## 4H-silicon carbide (P6₃mc), nearest-neighbor C(Si)–S(C) pair, 4H polytype, charge +1, spin 1/2, on the hexagonal site of C and the quasi-cubic site of Si, about Cs symmetry, nucleus: C with 4 Si at 1.87 to 1.90 Å, 4.34 Å from the atom with the most spin, mean of 2 alike
DFT-HSE06 results
principal ¹³C hyperfine value (smallest in size): 14.4 MHz
principal ¹³C hyperfine value (middle in size): 14.4 MHz
principal ¹³C hyperfine value (largest in size): 18.4 MHz
core-polarization part of the isotropic ¹³C hyperfine coupling: -0.96 MHz

## ZrO₂ with the monoclinic P21/c structure and dual cation substitution by Ge (3.12%) and Sn (3.12%), 0 GPa, Zr₃₀GeSnO₆₄ quasirandom supercell, single configuration
r²SCAN+rVV10 results
effective coordination number of O: 3.3
mean bond length of O: 2.129 Å

## wurtzite AlN (P63mc), Sr on Al's site, charge +2, spin 3/2, about Cs symmetry, nucleus: Al with 4 N at 1.85 to 1.92 Å, 1.92 Å from the atom with the most spin, mean of 2 alike
r²SCAN on HSE06 geometries results
remark: the ground state is unsure; the isotropic part lacks core polarization
isotropic ²⁷Al hyperfine coupling a: -8.16 MHz
axial ²⁷Al hyperfine coupling b (A∥ = a + 2b): 0.17 MHz

## O vacancy near the interface of SiO₂ on a Si₀.₇₅Ge₀.₂₅(001) layer strained to the Si lattice, 2.0 Å into the amorphous SiO2 from interface 1, total charge 0, reaction: Si-Si + HCl → Si-Cl + H-Si
DFT-r2SCAN results
remark: one path at one site in one model; may include a change elsewhere in the stack; not checked against measurements
forward barrier: 0.93 eV
reverse barrier: 2.26 eV
reaction energy (final less initial state): -1.34 eV

## m-zirconia, nearest-neighbor C(O)–C(O) pair, charge -1, spin 1/2, on the O site with 4 Zr at a mean 2.21 Å and the O site with 3 Zr at a mean 2.09 Å, about C1 symmetry, nucleus: C with 1 C at 1.44 Å and 4 Zr at 2.14 to 2.41 Å, part of the defect, 1.44 Å from the atom with the most spin
PBEsol on HSE06 geometries results
remark: this charge is never the stable one
isotropic ¹³C hyperfine coupling a: -3.46 MHz
axial ¹³C hyperfine coupling b (A∥ = a + 2b): 14.2 MHz
net spin on the atom (in its Voronoi cell): 0.183 electrons

## Au atom dissolved interstitially in amorphous WN, largest-void insertion with ionic relaxation, mean of the per-site values
RPBE on r²SCAN geometries results
remark: the same calculation in r2SCAN missed its lab check; a learned potential made the glass; some hops end in hardly any well; single hops understate the barrier to diffusion
barrier of the easiest single hop: 1.62 eV

## alpha-alumina (R3̄c), nearest-neighbor Mg(Al)–N(O) pair, charge 0, spin 1, about C1 symmetry, nucleus: N with 3 Al at 1.91 to 2.25 Å and 1 Mg at 2.30 Å, part of the defect and with the most spin
DFT-HSE06 results
principal ¹⁴N hyperfine value (smallest in size): -26.1 MHz
principal ¹⁴N hyperfine value (middle in size): 31.6 MHz
principal ¹⁴N hyperfine value (largest in size): 37.5 MHz
core-polarization part of the isotropic ¹⁴N hyperfine coupling: -39.8 MHz

## β-Si₃N₄(0001) with NH₂ and NH coverages of 6.0 and 6.0 nm⁻², band of the antisymmetric Si-N stretch of NH bonded to two Si (mixed with the bend of NH bonded to two Si; 9 modes per cell), simulation cell of 1.5 nm²
r²SCAN+rVV10 results
remark: such values missed their lab check in r2SCAN+rVV10
harmonic wavenumber (intensity-weighted mean): 953 cm-1

## tantalum hemicarbide (P3̄m1), vacancy-mediated migration of Sb, substituting for Ta, as a complex with a vacant Ta site
RPBE on r²SCAN geometries results
remark: not checked against measurements; activation energies built on it missed their lab check
migration barrier (within the (001) plane): 4.98 eV
upper bound on the migration barrier (in all three dimensions): 6.49 eV
top of the highest hop in which the guest moves (above the lowest guest-vacancy pair): 4.98 eV

## surface decomposition of CH₂NH₂* to CHNH₂* + H* on the Al termination of Ni₂Al₃(101̄1)
harmonic transition-state theory on RPBE//rev-vdW-DF2 results
log10 of the forward rate constant in s⁻¹ (200 °C): -1.0
log10 of the forward rate constant in s⁻¹ (300 °C): 1.6
log10 of the forward rate constant in s⁻¹ (400 °C): 3.5
log10 of the backward rate constant in s⁻¹ (300 °C, per site at unit coverages): 4.1

## amorphous indium gallium zinc oxide with an atomic ratio of In:Ga:Zn = 5:1:3, O atom (neighbours Ga at 1.87 Å (which has 4 O), Zn at 1.96 Å (4 O), Zn at 2.04 Å (5 O), Zn at 2.08 Å (4 O)), quenched, defect-free, sample ID 5
DFT-r2SCAN results
remark: not checked against measurements; a learned potential made the glass
initial-state O 1s binding-energy shift (relative to its element's mean in the defect-free film): 0.63 eV

## clean (111) surface of copper, surface Cu atom (bonded to 9 Cu, and to Hf of the adsorbate; level with the adsorbate-free surface's top heavy atom; one of 2 alike) beside intact adsorbed Hf(OtBu)4, 0.67 nm⁻² coverage
RPBE ΔSCF on r²SCAN+rVV10 geometries results
remark: its lab check passed, but had no case like this
core-level Cu 2p3/2 binding energy (from the Fermi level, calibrated to one measured line): 932.78 eV
core-level Cu 2p3/2 binding-energy shift (relative to the substrate's own line): -0.03 eV

## clean (111) surface of iridium, band of the antisymmetric C-H stretch of CH3 bonded to C (mixed with the symmetric C-H stretch of CH2 bonded to C and Ir; 2 modes per cell) at the reacting site before the step Et* + H* → C2H6 (earlier: C2H6 dissociates at a bond to H), simulation cell of 1.0 nm²
r²SCAN+rVV10 results
remark: such values missed their lab check in r2SCAN+rVV10
harmonic wavenumber (intensity-weighted mean): 3024 cm-1
anharmonic wavenumber (Morse estimate): 2886 cm-1
harmonic wavenumber with D in place of H: 2234 cm-1

## monoclinic gallium oxide, nearest-neighbor Be(Ga)–Ti(Ga) pair, charge 0, on the Ga site with 4 O at 1.84 to 1.87 Å and the Ga site with 6 O at 1.94 to 2.08 Å, atom: Be with 4 O at 1.61 to 1.87 Å, part of the defect
r²SCAN ΔSCF results
remark: such values missed their lab check, which had only other elements
core-level Be 1s binding-energy shift (relative to Be on Ga's site at charge -1): 0.60 eV

## alpha-quartz silica, Os(Si), charge +2, spin 1, about C2 symmetry, nucleus: O with 2 Si at 1.59 to 1.64 Å, 3.52 Å from the atom with the most spin, mean of 2 alike
DFT-HSE06 results
remark: the ground state is unsure
isotropic ¹⁷O hyperfine coupling a: -0.68 MHz
axial ¹⁷O hyperfine coupling b (A∥ = a + 2b): -0.47 MHz
quadrupole coupling eQVzz/h of ¹⁷O: -5.22 MHz
field-gradient asymmetry η: 0.35
net spin on the atom (in its Voronoi cell): 0.003 electrons
net p spin on the atom (in its PAW sphere): 0.003 electrons

## clean GaP(110) surface, etch step *GaBr2 + Br2(g) → *GaBr2-Br + Br (on 1 P), where Br is shared with Ga (Br2 splitting its Br-Br bond; once the site has reacted with 2 Br2), in-plane cell area of 1.25 nm²
r²SCAN+rVV10 results
remark: the molecule first splits at other atoms; the saddle covers only a later part of the step
Ga-Br distance at the transition state (a bond that the reaction forms): 2.86 Å
Br-Br distance at the transition state (a bond that the reaction breaks): 3.65 Å

## amorphous indium gallium zinc oxide with an atomic ratio of In:Ga:Zn = 1:4:1, O atom (bonded to 3 Ga; 3.94 Å from the defect) at interstitial H (charge -1; as a hydroxyl; nearest metals Ga at 2.3 Å, Ga at 2.4 Å, Ga at 2.6 Å, Ga at 2.7 Å and Ga at 2.8 Å)
DFT-r2SCAN results
remark: such values missed their lab check; a learned potential made the glass; metals trap two of the electrons, and in HSE06 such forms are almost never as stable as charge +1; includes a lasting rearrangement of the glass
quadrupole coupling C_Q of ¹⁷O: 5.57 MHz
field-gradient asymmetry η: 0.13

## ferroelectric orthorhombic hafnium oxide, Al(Hf), M_tot = 2 μ_B at q = +1, M_tot = 1 μ_B at q = 0
HISS results
remark: the same atoms are lower as another defect; such values missed their lab check
vertical emission energy if radiative (electron capture at charge +1): 4.47 eV
vertical photoionization energy (hole release from charge +1): 2.50 eV

## O on the N site near the interface of SiO₂ on Si₃N₄, within a-Si₃N₄, 0.4 Å beyond interface 2, first shell of 3 Si
TASK results
remark: one site in one model; shallow levels aren't counted
stable charge across the gap of amorphous Si3N4: 1 e

## amorphous In-Ga-O with In:Ga = 2:1, In atom (bonded to 5 O and 1 H; to 6 O without the defect; 1.86 Å from the defect) at an O vacancy holding one H (charge +1; as H on metal; the missing O was bonded to 2 In and 2 Ga; nearest metals In at 1.9 Å, Ga at 2.0 Å, In at 2.1 Å, Ga at 2.9 Å and Ga at 3.6 Å)
DFT-r2SCAN results
remark: such values missed their lab check, which had only other elements; a learned potential made the glass; includes a lasting rearrangement of the glass
quadrupole coupling C_Q of ¹¹⁵In: 149 MHz
field-gradient asymmetry η: 0.70

## F⁻-mediated splitting of Si(OH)F₂-GeH₃ (SiGe model cluster) at its Si–Ge bond under aqueous conditions, 3 additional explicit water molecules, 1 M etchant, associative mechanism
ωB97M-V/SMD//B3LYP-D4 results
remark: this method missed its lab check
electronic energy of the reactant complex relative to the separated reactants: -52.9 kJ/mol
electronic energy of the first transition state relative to the separated reactants (Si-F forms): -49.3 kJ/mol
electronic energy of the first intermediate relative to the separated reactants (adduct): -86.3 kJ/mol
electronic energy of the second transition state relative to the separated reactants (Si-Ge breaks): -27.3 kJ/mol
electronic energy of the second intermediate relative to the separated reactants (with the bond broken and a new group on the center): -37.3 kJ/mol
electronic energy of the third transition state relative to the separated reactants (H transfer): -28.1 kJ/mol

## Bi atom dissolved interstitially in amorphous La₂O₃, q = +1 e, averaged over the simulation cells
DD-PBE0 on r²SCAN geometries results
remark: not checked against measurements; a learned potential made the glass; a lower path may be missing; a saddle is unconfirmed; the glass settles at the lowest site, which raises the barrier
barrier to migrate 10 Å from its lowest site: 6.62 eV

## (0001) face of hexagonal-phase La₂O₃ after hydroxylation, with OH at an areal density of 10.0 nm⁻², S atom (in SH; bonded to H, and to 2 La of the surface; accepting an H bond from O) of the adsorbed product of the step OH* + H2S → SH* + H2O, 0.83 nm⁻² coverage
r²SCAN ΔSCF on r²SCAN+rVV10 geometries results
remark: its lab check passed, but had no case like this; one of several forms of this termination; the surface is metastable, as it has a lower form; the product may have lower forms; a little less sure, as it converged slowly
core-level S 2p3/2 binding energy (from the vacuum level of the adsorbate-free surface, calibrated to one measured line): 165.32 eV

## InGaZnO₄ (amorphous), reaction Ga-O + NH3 → Ga-NH2 + H-O of one molecule with one Ga-O bond, lowest value found among bonds of this type
r²SCAN+rVV10 results
remark: this method missed its lab check on reaction energies; a learned potential made the glass; the search is unsure in glasses with a metal; the attacked bond doesn't fully break; includes a lasting rearrangement of the glass
reaction energy (from the free gas and the empty glass, negative if favourable): -0.22 eV